When a 2D form of TiS<sub>2</sub> is calculated with DFT-LDA (remark: doubtful), the workfunction is 5.98 eV. When a neutral Sr vacancy in double perovskite Sr2AlTaO6 (space group Fm-3m) (40-atom cell, from the pure elements) is calculated with PET-OMAD-S (machine-learned potential), the E<sub>form</sub> is 8.13 eV. We ran HSE06 hybrid DFT on a neutral Li self-interstitial in TiLi<sub>5</sub>P<sub>3</sub> (space group P-1, no. 2) (supercell of 36 atoms) and found that its calculated widest gap in the density of states around E<sub>F</sub> is 1.164 eV and its calculated HOMO-LUMO energy gap ΔE<sub>HL</sub> is 0.000 eV. When a 2D form of TiZrN<sub>2</sub>I<sub>2</sub> (space group Pmm2, no. 25) (1 layer thick) is calculated with MACE-MPA-0+D3(BJ) (machine-learned potential), the formation energy is -1.42 eV atom⁻¹. When the (100) surface of IrPtSi2 (space group Pmn21) (5.3 Å film) is calculated with r2SCAN meta-GGA, the electronic DOS in a window of about ±0.4 eV centered on the Fermi energy is 0.394 states/eV per atom. When a (100)-oriented body-centered tetragonal In surface (d<sub>slab</sub> = 13.4 Å) is calculated with PBEsol+D3(BJ)+SOC, the electronic DOS in a window of about ±0.2 eV centered on the Fermi energy is 0.465 states/eV per atom. When a (11-20)-oriented AlGa<sub>2</sub>PSb<sub>2</sub> surface (space group P3m1, no. 156) (d<sub>slab</sub> = 4.2 Å) is calculated with DFT (PBE), the ionization energy is 5.04 eV. When Nb<sub>3</sub>S<sub>4</sub> (space group P6<sub>3</sub>/m, no. 176) is calculated with r²SCAN+SOC, the electronic DOS in a window of about ±0.4 eV centered on the Fermi energy is 0.415 states/eV per atom.